Relaxed structures from a DFT study of Co on Mo's site beside a vacancy of Te in free-standing monolayer 2H-MoTe2

They can include metastable forms and reference structures, such as a clean host or a free molecule. Learned potentials proposed many of the starting structures, and made any amorphous part.

A slab (CoMo35Te71, charge -1, net moment 4 μB), relaxed in r2SCAN+rVV10:
107
Lattice="21.2375 0 0 -10.6187 18.3922 0 0 0 20" pbc="T T F"
Te 3.556 2.011 8.148
Te 1.767 5.149 8.118
Te -1.762 5.199 8.072
Te 5.243 17.321 8.144
Te 7.089 2.042 8.202
Te 10.622 2.044 8.208
Te 14.161 2.03 8.202
Te 17.718 1.988 8.212
Te 8.85 5.108 8.205
Te 12.403 5.103 8.211
Te -3.547 8.22 8.184
Te 3.545 8.206 8.185
Te 7.081 8.175 8.202
Te 10.622 8.172 8.217
Te 14.163 8.174 8.2
Te -5.306 11.246 8.212
Te 1.759 11.25 8.192
Te 5.301 11.239 8.213
Te 8.846 11.243 8.212
Te 12.392 11.24 8.209
Te -1.768 11.254 8.194
Te -7.064 14.292 8.188
Te -3.536 14.305 8.207
Te -0.008 14.304 8.208
Te 3.522 14.292 8.21
Te 7.058 14.295 8.196
Te 10.622 14.307 8.218
Te -8.839 17.376 8.244
Te -5.285 17.353 8.198
Te -1.77 17.37 8.203
Te 1.754 17.367 8.211
Te 5.279 5.112 8.255
Te 15.975 5.111 8.253
Te 0.003 8.168 8.269
Te 8.849 17.389 8.288
Mo 3.613 0.01 10.001
Mo 7.087 -0.002 10.001
Mo 10.607 0 10.001
Te -0.029 1.785 10
Mo 5.308 3.011 10.001
Mo 15.921 3.019 10.001
Mo 8.85 3.066 10.001
Mo 12.396 3.053 10.001
Mo 2.071 3.292 10
Mo 19.192 3.42 10
Mo -0.003 6.033 10
Mo 7.091 6.143 10.001
Mo 10.623 6.118 10.001
Mo 14.164 6.146 10.001
Mo -3.452 6.217 10.001
Mo 3.465 6.2 10.001
Mo -5.312 9.2 10.001
Mo -1.813 9.236 10.001
Mo 1.814 9.233 10.001
Mo 5.309 9.189 10.001
Mo 8.842 9.197 10.002
Mo 12.402 9.197 10.002
Mo -7.072 12.267 10.002
Mo -3.526 12.267 10.001
Mo -0.005 12.258 10.001
Mo 3.516 12.254 10.001
Mo 7.065 12.262 10.002
Mo 10.623 12.255 10.002
Mo -8.796 15.298 10.001
Mo -5.309 15.315 10.001
Mo -1.773 15.331 10.001
Mo 1.756 15.321 10.001
Mo 5.285 15.321 10.001
Mo 8.807 15.284 10.001
Co 10.665 17.71 10.001
Mo 6.908 18.295 10.001
Mo 3.536 18.37 10.001
Te 5.279 5.112 11.747
Te 15.975 5.111 11.749
Te 0.003 8.167 11.733
Te 8.849 17.39 11.714
Te 7.088 2.043 11.8
Te 10.622 2.044 11.794
Te 14.161 2.03 11.8
Te 17.719 1.989 11.789
Te 8.85 5.108 11.798
Te 12.404 5.103 11.792
Te -3.547 8.219 11.818
Te 3.545 8.206 11.818
Te 7.081 8.175 11.801
Te 10.622 8.172 11.786
Te 14.163 8.174 11.802
Te -5.305 11.246 11.791
Te 1.759 11.249 11.81
Te 5.301 11.238 11.79
Te 8.846 11.243 11.792
Te 12.392 11.24 11.794
Te -1.768 11.254 11.809
Te -7.064 14.292 11.815
Te -3.536 14.305 11.796
Te -0.008 14.304 11.795
Te 3.523 14.292 11.793
Te 7.058 14.295 11.807
Te 10.622 14.307 11.785
Te -8.839 17.377 11.758
Te -5.285 17.353 11.805
Te -1.77 17.37 11.8
Te 1.755 17.368 11.792
Te 3.555 2.011 11.853
Te 1.767 5.148 11.883
Te -1.762 5.198 11.928
Te 5.243 17.322 11.858

A slab (CoMo35Te71, charge -1, net moment 2 μB), relaxed in HSE06:
107
Lattice="21.0747 0 0 -10.5374 18.2512 0 0 0 20" pbc="T T F"
Te 3.59 2.009 8.142
Te -1.753 5.091 8.109
Te 1.768 5.096 8.122
Te 7.062 2.016 8.205
Te 10.544 2.026 8.223
Te 14.033 2.016 8.201
Te 17.525 1.983 8.151
Te 8.783 5.073 8.204
Te 12.298 5.071 8.206
Te -3.516 8.135 8.186
Te 3.512 8.149 8.172
Te 7.026 8.117 8.2
Te 10.537 8.12 8.235
Te 14.048 8.114 8.2
Te 5.252 11.144 8.233
Te -5.266 11.153 8.232
Te -1.754 11.151 8.193
Te 1.742 11.155 8.192
Te 8.775 11.166 8.208
Te 12.294 11.168 8.21
Te -6.999 14.19 8.175
Te -3.504 14.188 8.214
Te -0.005 14.182 8.221
Te 3.486 14.18 8.205
Te 6.966 14.158 8.163
Te -5.217 17.215 8.199
Te -1.736 17.226 8.199
Te 1.742 17.225 8.201
Te 5.215 17.2 8.212
Te 8.721 17.223 8.244
Te 5.237 5.082 8.286
Te 15.839 5.069 8.273
Te 0.003 8.072 8.293
Te 10.532 14.233 8.27
Te -8.765 17.287 8.283
Mo 3.653 0.043 10.001
Mo 17.459 0.005 10.001
Te 0.032 1.75 10.003
Mo 5.306 2.975 10
Mo 12.307 3.046 9.999
Mo 15.794 2.97 10
Mo 8.789 3.051 9.999
Mo 2.108 3.259 10.001
Mo 18.999 3.263 10.001
Mo -0.004 5.932 10
Mo -3.423 6.149 9.999
Mo 7.057 6.114 9.999
Mo 10.54 6.067 9.999
Mo 14.032 6.105 9.999
Mo 3.413 6.19 9.999
Mo 5.26 9.098 9.999
Mo 8.758 9.147 9.999
Mo 12.317 9.143 9.999
Mo 15.804 9.102 9.999
Mo -1.808 9.153 9.999
Mo 1.814 9.161 9.999
Mo -0.006 12.141 9.999
Mo -7.029 12.192 9.999
Mo -3.483 12.165 9.999
Mo 3.472 12.168 9.999
Mo 7.015 12.176 9.999
Mo 10.532 12.153 10
Mo -8.667 15.208 10.001
Mo -5.269 15.184 10
Mo -1.754 15.213 9.999
Mo 1.752 15.207 9.999
Mo 5.245 15.164 10
Mo 8.626 15.16 10.001
Co 10.479 17.477 10.002
Mo -3.462 18.234 9.999
Mo 0.005 18.232 9.999
Mo 3.474 18.242 9.999
Te 5.237 5.083 11.713
Te 15.838 5.069 11.726
Te 0.003 8.073 11.705
Te 10.533 14.232 11.731
Te -8.764 17.286 11.72
Te 7.062 2.016 11.794
Te 10.544 2.026 11.775
Te 14.032 2.016 11.798
Te 8.783 5.073 11.794
Te 12.298 5.071 11.792
Te -3.516 8.135 11.812
Te 3.512 8.149 11.826
Te 7.026 8.117 11.798
Te 10.537 8.119 11.763
Te 14.048 8.114 11.798
Te 5.252 11.143 11.766
Te -5.266 11.153 11.766
Te -1.754 11.151 11.805
Te 1.742 11.155 11.805
Te 8.774 11.165 11.791
Te 12.294 11.167 11.789
Te -6.998 14.189 11.825
Te -3.503 14.188 11.785
Te -0.005 14.182 11.777
Te 3.485 14.18 11.793
Te 6.965 14.157 11.836
Te -5.215 17.215 11.801
Te -1.735 17.226 11.799
Te 1.741 17.225 11.797
Te 5.213 17.2 11.788
Te 8.72 17.222 11.759
Te 3.591 2.009 11.859
Te 17.524 1.983 11.85
Te -1.754 5.092 11.891
Te 1.768 5.097 11.878

A slab (CoMo35Te71, charge -1, net moment 4 μB), relaxed in HSE06:
107
Lattice="21.0747 0 0 -10.5374 18.2512 0 0 0 20" pbc="T T F"
Te 1.754 5.128 8.111
Te -1.748 5.175 8.074
Te 5.19 17.182 8.149
Te 3.534 1.986 8.174
Te 7.038 2.022 8.21
Te 10.54 2.028 8.215
Te 14.046 2.011 8.205
Te 17.572 1.97 8.227
Te 8.782 5.068 8.212
Te 12.309 5.063 8.217
Te 3.52 8.147 8.19
Te 7.029 8.11 8.207
Te 10.543 8.108 8.226
Te 14.055 8.111 8.205
Te -3.518 8.165 8.186
Te 5.259 11.147 8.221
Te -5.259 11.155 8.22
Te -1.751 11.17 8.197
Te 1.747 11.164 8.197
Te 8.778 11.153 8.217
Te 12.301 11.152 8.217
Te -6.989 14.168 8.184
Te -3.5 14.19 8.213
Te -0.004 14.191 8.215
Te 3.492 14.178 8.214
Te 6.992 14.171 8.199
Te 10.541 14.195 8.232
Te -8.74 17.225 8.249
Te -5.222 17.207 8.195
Te -1.749 17.233 8.208
Te 1.738 17.231 8.216
Te 5.238 5.075 8.262
Te 15.855 5.075 8.266
Te 0.003 8.112 8.281
Te 8.752 17.234 8.276
Mo 10.526 -0.001 10.001
Te -0.04 1.797 10
Mo 5.278 2.993 10
Mo 8.784 3.04 10.001
Mo 12.3 3.028 10.001
Mo 15.784 2.994 10
Mo 2.048 3.307 10
Mo 19.03 3.418 9.999
Mo 0.001 5.992 10.001
Mo 7.037 6.096 10.001
Mo 10.542 6.068 10.001
Mo 14.054 6.101 10.001
Mo -3.42 6.186 10.001
Mo 3.439 6.16 10.001
Mo 5.272 9.114 10.001
Mo 8.773 9.125 10.001
Mo 12.312 9.124 10.001
Mo 15.804 9.125 10.001
Mo -1.803 9.174 10.001
Mo 1.805 9.168 10.001
Mo -7.008 12.169 10.001
Mo -3.491 12.17 10.001
Mo -0.002 12.16 10.001
Mo 3.486 12.159 10.001
Mo 7.009 12.161 10.001
Mo 10.541 12.153 10.001
Mo -8.697 15.146 10.001
Mo -5.256 15.194 10.001
Mo -1.753 15.211 10.001
Mo 1.744 15.201 10.001
Mo 5.237 15.194 10.001
Mo 8.717 15.154 10
Co 10.568 17.527 10.001
Mo 6.844 18.139 10
Mo -6.922 18.227 10.001
Mo -3.495 18.24 10.001
Mo 3.5 18.228 10.001
Te 5.237 5.075 11.739
Te 15.856 5.075 11.735
Te 0.003 8.111 11.721
Te 8.752 17.235 11.725
Te 3.533 1.986 11.827
Te 7.038 2.022 11.792
Te 10.54 2.028 11.787
Te 14.047 2.012 11.796
Te 17.573 1.97 11.773
Te 8.782 5.068 11.79
Te 12.309 5.063 11.785
Te 3.52 8.147 11.812
Te 7.029 8.11 11.795
Te 10.543 8.108 11.776
Te 14.055 8.11 11.797
Te -3.518 8.164 11.816
Te 5.259 11.147 11.781
Te -5.259 11.154 11.783
Te -1.751 11.169 11.806
Te 1.747 11.163 11.806
Te 8.778 11.153 11.785
Te 12.301 11.152 11.785
Te -6.99 14.169 11.818
Te -3.5 14.19 11.789
Te -0.004 14.191 11.788
Te 3.492 14.178 11.789
Te 6.992 14.172 11.803
Te 10.54 14.195 11.769
Te -8.74 17.225 11.753
Te -5.222 17.207 11.807
Te -1.749 17.233 11.795
Te 1.739 17.231 11.786
Te 1.754 5.127 11.889
Te -1.748 5.174 11.926
Te 5.191 17.183 11.852

A slab (CoMo35Te71, charge -1), relaxed in HSE06:
107
Lattice="21.0747 0 0 -10.5374 18.2512 0 0 0 20" pbc="T T F"
Te 3.599 2.003 8.131
Te 17.495 1.995 8.11
Te -1.757 5.068 8.117
Te 1.771 5.094 8.107
Te 7.067 2.011 8.199
Te 10.542 2.021 8.236
Te 14.012 2.011 8.187
Te 8.782 5.07 8.201
Te 12.296 5.071 8.197
Te -3.511 8.134 8.172
Te 3.513 8.147 8.17
Te 7.027 8.113 8.198
Te 10.539 8.117 8.245
Te 14.05 8.111 8.195
Te -5.262 11.145 8.245
Te -1.75 11.149 8.189
Te 1.744 11.15 8.189
Te 5.256 11.145 8.245
Te 8.778 11.163 8.204
Te 12.296 11.167 8.207
Te -6.986 14.179 8.164
Te -3.5 14.183 8.212
Te -0.002 14.178 8.232
Te 3.49 14.181 8.202
Te 6.97 14.162 8.158
Te -5.211 17.209 8.213
Te -1.735 17.22 8.195
Te 1.737 17.219 8.191
Te 5.227 17.217 8.243
Te 8.734 17.226 8.226
Te 5.236 5.075 8.301
Te 15.844 5.059 8.304
Te 0 8.057 8.31
Te 10.53 14.236 8.282
Te -8.756 17.273 8.282
Mo 3.646 0.05 10.002
Mo 13.975 0.001 9.998
Mo 17.495 0.077 9.997
Te 0.028 1.825 9.998
Mo 15.777 2.92 9.997
Mo 5.311 2.951 10.001
Mo 8.778 3.054 10
Mo 12.312 3.055 9.998
Mo 18.936 3.225 9.997
Mo 2.152 3.278 10.001
Mo 0.004 5.893 9.999
Mo 7.067 6.115 10.001
Mo 10.54 6.053 9.999
Mo 14.01 6.111 9.998
Mo -3.387 6.171 9.998
Mo 3.398 6.192 10.001
Mo 5.263 9.087 10.001
Mo 8.751 9.15 10
Mo 12.328 9.149 9.999
Mo 15.812 9.081 9.999
Mo -1.823 9.159 9.999
Mo 1.822 9.161 10
Mo -0.003 12.126 10.001
Mo 10.533 12.145 10
Mo -7.035 12.194 10.001
Mo -3.47 12.166 10.001
Mo 3.463 12.171 10
Mo 7.034 12.187 10
Mo 5.257 15.142 9.999
Mo -8.644 15.193 10.001
Mo -5.268 15.166 10.002
Mo -1.761 15.213 10.001
Mo 1.763 15.213 10
Mo 8.615 15.188 9.999
Co 10.469 17.538 10
Mo -3.448 18.236 10.002
Mo 0.004 18.21 10
Te 5.236 5.076 11.701
Te 15.844 5.059 11.69
Te -0.001 8.056 11.689
Te 10.529 14.237 11.719
Te -8.757 17.274 11.72
Te 7.068 2.012 11.803
Te 10.544 2.021 11.763
Te 14.013 2.011 11.808
Te 8.783 5.071 11.799
Te 12.297 5.071 11.799
Te -3.511 8.133 11.825
Te 3.513 8.147 11.831
Te 7.027 8.114 11.803
Te 10.54 8.117 11.754
Te 14.05 8.109 11.802
Te -5.262 11.143 11.756
Te -1.749 11.147 11.812
Te 1.744 11.149 11.812
Te 5.256 11.146 11.755
Te 8.778 11.163 11.797
Te 12.296 11.166 11.794
Te -6.987 14.178 11.838
Te -3.499 14.182 11.791
Te -0.001 14.178 11.769
Te 3.491 14.181 11.797
Te 6.97 14.162 11.841
Te -5.211 17.209 11.791
Te -1.734 17.22 11.806
Te 1.739 17.22 11.807
Te 5.227 17.218 11.753
Te 8.732 17.227 11.772
Te 3.598 2.004 11.872
Te 17.495 1.996 11.884
Te -1.758 5.066 11.878
Te 1.769 5.095 11.893

A slab (CoMo35Te71, charge -2, net moment 1 μB), relaxed in r2SCAN+rVV10:
107
Lattice="21.2375 0 0 -10.6187 18.3922 0 0 0 20" pbc="T T F"
Te 3.607 2.023 8.123
Te 17.629 2.02 8.126
Te -1.778 5.103 8.129
Te 1.776 5.1 8.132
Te 7.105 2.036 8.207
Te 10.617 2.043 8.216
Te 14.13 2.036 8.207
Te 8.847 5.119 8.203
Te 12.389 5.119 8.203
Te -3.539 8.201 8.178
Te 3.536 8.2 8.178
Te 7.077 8.189 8.202
Te 10.617 8.194 8.225
Te 14.158 8.188 8.202
Te -5.302 11.244 8.22
Te -1.763 11.237 8.193
Te 1.758 11.236 8.192
Te 5.298 11.243 8.22
Te 8.845 11.27 8.21
Te 12.39 11.27 8.21
Te -7.053 14.306 8.173
Te -3.529 14.299 8.211
Te -0.002 14.292 8.211
Te 3.524 14.298 8.211
Te 7.048 14.304 8.174
Te 10.617 14.363 8.247
Te 5.252 17.35 8.191
Te -5.258 17.353 8.193
Te -1.753 17.359 8.194
Te 1.748 17.359 8.195
Te 5.279 5.12 8.267
Te 15.957 5.119 8.268
Te -0.002 8.122 8.279
Te -8.825 17.429 8.289
Te 8.818 17.425 8.288
Mo 3.694 0.072 10
Mo 17.536 0.062 10
Te -0.002 1.69 10
Mo 5.323 3.01 10
Mo 15.911 3.009 10
Mo 8.852 3.079 10
Mo 12.382 3.078 10
Mo 2.099 3.215 10
Mo 19.136 3.223 10
Mo -0.001 5.976 10
Mo 10.618 6.13 10.001
Mo -3.452 6.212 10
Mo 3.45 6.21 10
Mo 7.1 6.16 10
Mo 14.135 6.16 10
Mo -5.3 9.187 10
Mo -1.815 9.218 10
Mo 1.811 9.218 10
Mo 5.297 9.186 10
Mo 8.831 9.225 10.001
Mo 12.404 9.225 10.001
Mo -0.002 12.243 10
Mo -7.068 12.287 10.001
Mo -3.512 12.258 10
Mo 3.508 12.257 10
Mo 7.064 12.286 10.001
Mo 10.617 12.28 10.001
Mo -8.744 15.324 10
Mo -5.306 15.309 10
Mo -1.761 15.328 10
Mo 1.757 15.327 10.001
Mo 5.301 15.309 10
Mo 8.74 15.322 10
Co 10.614 17.631 10
Mo -3.494 18.371 10
Mo -0.002 18.374 10
Mo 3.491 18.37 10
Te 5.279 5.12 11.733
Te 15.957 5.119 11.733
Te -0.001 8.122 11.721
Te -8.825 17.429 11.711
Te 8.818 17.426 11.713
Te 7.105 2.036 11.793
Te 10.617 2.043 11.785
Te 14.13 2.036 11.794
Te 8.846 5.119 11.798
Te 12.389 5.119 11.798
Te -3.539 8.201 11.823
Te 3.536 8.2 11.823
Te 7.077 8.189 11.799
Te 10.617 8.194 11.776
Te 14.158 8.188 11.799
Te -5.302 11.244 11.781
Te -1.763 11.237 11.808
Te 1.758 11.236 11.808
Te 5.298 11.243 11.781
Te 8.845 11.27 11.791
Te 12.39 11.27 11.791
Te -7.053 14.306 11.828
Te -3.529 14.299 11.79
Te -0.002 14.292 11.79
Te 3.524 14.298 11.79
Te 7.048 14.304 11.827
Te 10.617 14.363 11.754
Te -5.259 17.353 11.807
Te -1.753 17.359 11.806
Te 1.748 17.359 11.806
Te 5.252 17.35 11.81
Te 3.607 2.023 11.877
Te 17.629 2.02 11.875
Te -1.778 5.103 11.871
Te 1.776 5.1 11.868

A slab (CoMo35Te71, charge -2, net moment 3 μB), relaxed in r2SCAN+rVV10:
107
Lattice="21.2375 0 0 -10.6187 18.3922 0 0 0 20" pbc="T T F"
Te 3.59 2.028 8.137
Te 1.772 5.13 8.137
Te -1.758 5.19 8.073
Te 5.224 17.309 8.141
Te 7.103 2.037 8.211
Te 10.63 2.042 8.21
Te 14.17 2.026 8.204
Te 17.736 1.978 8.218
Te 8.854 5.111 8.203
Te 12.409 5.104 8.212
Te -3.546 8.215 8.187
Te 3.54 8.208 8.176
Te 7.081 8.18 8.203
Te 10.624 8.179 8.219
Te 14.164 8.177 8.2
Te -1.771 11.249 8.191
Te 1.753 11.246 8.19
Te 5.292 11.234 8.212
Te -5.309 11.252 8.212
Te 8.844 11.253 8.21
Te 12.392 11.254 8.212
Te -7.07 14.312 8.182
Te -3.54 14.307 8.213
Te -0.011 14.298 8.205
Te 3.511 14.283 8.205
Te 7.034 14.282 8.187
Te 10.615 14.33 8.228
Te -5.27 17.357 8.185
Te -1.758 17.363 8.194
Te 1.751 17.36 8.208
Te 5.28 5.12 8.262
Te 15.98 5.105 8.252
Te 0.007 8.161 8.268
Te -8.851 17.431 8.293
Te 8.805 17.365 8.275
Mo 3.681 0.054 10
Te -0.012 1.72 10
Mo 5.321 3.018 10
Mo 15.933 3.016 10
Mo 8.866 3.072 10
Mo 12.406 3.052 10
Mo 2.073 3.245 10
Mo 19.229 3.404 10
Mo -0.008 6.032 10
Mo 7.102 6.15 10
Mo 10.627 6.122 10
Mo 14.17 6.146 10
Mo -3.452 6.21 10
Mo 3.461 6.221 10
Mo -5.312 9.203 10
Mo -1.808 9.233 9.999
Mo 1.816 9.233 9.999
Mo 5.299 9.186 10
Mo 8.842 9.208 10
Mo 12.406 9.204 10
Mo 3.506 12.25 10
Mo -7.069 12.285 10
Mo -3.525 12.261 9.999
Mo -0.01 12.254 9.999
Mo 7.054 12.258 10
Mo 10.617 12.266 10
Mo -8.784 15.316 10
Mo -5.317 15.323 10
Mo -1.765 15.332 9.999
Mo 1.75 15.314 10
Mo 5.267 15.307 10
Mo 8.762 15.276 10
Co 10.581 17.653 10
Mo 6.88 18.28 10
Mo -3.506 18.369 10
Mo -0.009 18.383 10
Mo 3.526 18.362 10
Te 5.28 5.121 11.737
Te 15.98 5.105 11.748
Te 0.007 8.161 11.731
Te -8.85 17.431 11.707
Te 8.805 17.365 11.725
Te 7.103 2.037 11.788
Te 10.63 2.042 11.789
Te 14.17 2.026 11.796
Te 17.736 1.978 11.782
Te 8.854 5.111 11.796
Te 12.408 5.104 11.788
Te -3.546 8.216 11.813
Te 3.54 8.208 11.823
Te 7.081 8.18 11.796
Te 10.624 8.179 11.78
Te 14.164 8.177 11.799
Te -1.771 11.249 11.808
Te 1.752 11.246 11.809
Te 5.292 11.233 11.787
Te -5.309 11.252 11.787
Te 8.844 11.252 11.79
Te 12.392 11.254 11.787
Te -7.069 14.312 11.818
Te -3.539 14.307 11.786
Te -0.011 14.298 11.794
Te 3.51 14.283 11.794
Te 7.034 14.282 11.812
Te 10.615 14.33 11.772
Te -5.27 17.357 11.814
Te -1.758 17.363 11.805
Te 1.751 17.36 11.792
Te 3.59 2.028 11.862
Te 1.773 5.131 11.862
Te -1.758 5.191 11.927
Te 5.223 17.309 11.859

A slab (CoMo35Te71, charge -2, net moment 1 μB), relaxed in r2SCAN+rVV10:
107
Lattice="21.2375 0 0 -10.6187 18.3922 0 0 0 20" pbc="T T F"
Te 3.636 2.032 8.103
Te 17.644 2.011 8.121
Te -1.77 5.093 8.122
Te 1.784 5.086 8.132
Te 7.126 2.034 8.198
Te 10.626 2.041 8.218
Te 14.128 2.032 8.186
Te 8.853 5.119 8.2
Te 12.394 5.116 8.204
Te -3.54 8.194 8.18
Te 3.537 8.2 8.171
Te 7.079 8.189 8.202
Te 10.62 8.193 8.228
Te 14.161 8.186 8.2
Te -1.767 11.234 8.193
Te 1.757 11.235 8.193
Te 5.297 11.241 8.224
Te -5.311 11.253 8.226
Te 8.846 11.268 8.205
Te 12.387 11.274 8.21
Te -7.076 14.334 8.179
Te -3.537 14.306 8.211
Te -0.004 14.293 8.215
Te 3.52 14.295 8.201
Te 7.043 14.299 8.178
Te 10.611 14.369 8.25
Te -5.274 17.37 8.21
Te -1.751 17.359 8.192
Te 1.757 17.358 8.197
Te 5.267 17.353 8.215
Te 8.813 17.405 8.238
Te 5.285 5.117 8.274
Te 15.959 5.101 8.27
Te 0.003 8.11 8.284
Te -8.881 17.495 8.309
Mo 14.113 0.003 10.001
Mo 17.607 0.048 10
Mo 3.664 0.117 10
Te 0.019 1.818 10.001
Mo 5.355 2.994 10
Mo 15.891 2.974 10
Mo 8.863 3.08 10
Mo 12.398 3.07 10
Mo 2.181 3.221 10
Mo 19.089 3.237 10
Mo 0 5.959 9.999
Mo 10.622 6.126 10
Mo -3.451 6.198 10
Mo 3.45 6.222 10
Mo 7.112 6.162 10
Mo 14.14 6.156 10
Mo -5.304 9.187 10
Mo -1.814 9.214 10
Mo 1.82 9.217 10
Mo 5.295 9.183 10
Mo 8.832 9.229 10.001
Mo 12.408 9.226 10.001
Mo -0.005 12.24 10
Mo -7.084 12.307 10.001
Mo -3.514 12.264 10.001
Mo 3.505 12.265 10.001
Mo 7.072 12.283 10.001
Mo 10.611 12.28 10.001
Mo -5.317 15.315 10.001
Mo -1.766 15.333 10.001
Mo 1.767 15.324 10.001
Mo 5.289 15.294 10.001
Mo 8.736 15.339 10.001
Mo -8.773 15.368 10.001
Co 10.526 17.721 10.001
Mo -3.482 18.38 10
Mo 0.003 18.369 10
Te 5.284 5.118 11.725
Te 15.959 5.101 11.731
Te 0.004 8.11 11.715
Te -8.88 17.495 11.693
Te 7.126 2.035 11.802
Te 10.626 2.041 11.782
Te 14.128 2.032 11.815
Te 8.852 5.119 11.801
Te 12.394 5.116 11.797
Te -3.539 8.194 11.82
Te 3.536 8.199 11.829
Te 7.078 8.188 11.799
Te 10.62 8.193 11.774
Te 14.161 8.186 11.801
Te -1.767 11.233 11.808
Te 1.756 11.234 11.808
Te 5.296 11.241 11.777
Te -5.31 11.253 11.775
Te 8.846 11.268 11.797
Te 12.387 11.273 11.792
Te -7.075 14.334 11.823
Te -3.537 14.306 11.79
Te -0.004 14.293 11.786
Te 3.52 14.295 11.801
Te 7.043 14.299 11.825
Te 10.611 14.369 11.753
Te -5.274 17.371 11.791
Te -1.751 17.359 11.809
Te 1.757 17.358 11.804
Te 5.267 17.353 11.787
Te 8.812 17.406 11.764
Te 3.636 2.033 11.897
Te 17.646 2.011 11.88
Te -1.77 5.093 11.877
Te 1.784 5.087 11.867

A slab (CoMo35Te71, charge -2, net moment 3 μB), relaxed in HSE06:
107
Lattice="21.0747 0 0 -10.5374 18.2512 0 0 0 20" pbc="T T F"
Te 1.758 5.122 8.127
Te -1.745 5.166 8.076
Te 5.177 17.173 8.146
Te 3.556 2 8.167
Te 7.05 2.013 8.212
Te 10.547 2.025 8.218
Te 14.055 2.007 8.207
Te 17.588 1.962 8.23
Te 8.783 5.067 8.211
Te 12.312 5.062 8.218
Te 7.027 8.111 8.207
Te 10.541 8.111 8.229
Te 14.054 8.111 8.205
Te -3.518 8.159 8.189
Te 3.515 8.155 8.179
Te 5.251 11.143 8.221
Te -5.262 11.158 8.22
Te -1.753 11.165 8.194
Te 1.742 11.163 8.194
Te 8.775 11.159 8.216
Te 12.3 11.162 8.219
Te -6.995 14.185 8.181
Te -3.503 14.19 8.218
Te -0.007 14.186 8.213
Te 3.483 14.172 8.21
Te 6.973 14.161 8.189
Te 10.535 14.212 8.242
Te -5.211 17.206 8.179
Te -1.74 17.227 8.202
Te 1.737 17.225 8.212
Te 5.231 5.077 8.278
Te 15.859 5.069 8.265
Te 0.007 8.109 8.282
Te 8.719 17.212 8.269
Te -8.754 17.264 8.283
Te -0.014 1.74 10
Mo 5.293 2.983 10
Mo 8.793 3.042 10
Mo 12.309 3.026 10
Mo 15.795 2.991 10
Mo 2.051 3.276 10
Mo 19.064 3.399 10
Mo -0.007 5.992 10
Mo 7.047 6.102 10
Mo 10.544 6.067 10
Mo 14.057 6.1 10
Mo -3.421 6.177 10
Mo 3.423 6.191 10
Mo 5.263 9.11 10
Mo 8.769 9.132 10
Mo 12.313 9.129 10
Mo 15.803 9.125 10
Mo -1.8 9.172 10
Mo 1.811 9.174 10
Mo -7.008 12.181 9.999
Mo -3.489 12.164 9.999
Mo -0.006 12.156 10
Mo 3.478 12.157 9.999
Mo 6.999 12.159 9.999
Mo 10.535 12.16 9.999
Mo 8.68 15.139 9.999
Mo -8.691 15.158 9.999
Mo -5.262 15.196 9.999
Mo -1.748 15.211 10
Mo 1.741 15.196 10
Mo 5.226 15.182 9.999
Co 10.507 17.476 9.999
Mo 6.821 18.131 9.999
Mo -6.859 18.248 10
Mo -3.474 18.223 10
Mo -0.006 18.241 10
Mo 3.492 18.22 10
Te 5.231 5.078 11.722
Te 15.859 5.069 11.735
Te 0.007 8.109 11.718
Te 8.719 17.212 11.729
Te -8.753 17.263 11.715
Te 3.557 2 11.833
Te 7.05 2.013 11.788
Te 10.547 2.025 11.782
Te 14.055 2.007 11.792
Te 17.588 1.962 11.769
Te 8.783 5.067 11.789
Te 12.312 5.062 11.782
Te 7.027 8.112 11.792
Te 10.541 8.111 11.771
Te 14.054 8.111 11.794
Te -3.518 8.16 11.81
Te 3.515 8.155 11.821
Te 5.251 11.143 11.777
Te -5.262 11.158 11.779
Te -1.753 11.165 11.805
Te 1.742 11.164 11.806
Te 8.775 11.159 11.783
Te 12.3 11.162 11.78
Te -6.996 14.185 11.818
Te -3.503 14.19 11.781
Te -0.007 14.186 11.786
Te 3.484 14.172 11.788
Te 6.973 14.161 11.809
Te 10.535 14.212 11.756
Te -5.211 17.206 11.82
Te -1.74 17.227 11.797
Te 1.737 17.225 11.787
Te 1.759 5.123 11.872
Te -1.745 5.167 11.924
Te 5.177 17.173 11.852
